{"formula": "Bi(SO4)2(H2O)6⁻ (aq)", "case": "dodecahedral, singlet, ligand bound by 2 sulfuryl O; ligand, in any protonation state: sulfate", "xc": "B3LYP-D4/C-PCM with 12 explicit outer waters", "⟨d(Bi–O_sulfuryl)⟩ [Å]": 2.399, "average Bi–OH₂ bond length [Å]": 2.561, "number of H-bonds donated by the solute to the outer waters": 8, "number of H-bonds accepted from outer-shell waters": 13}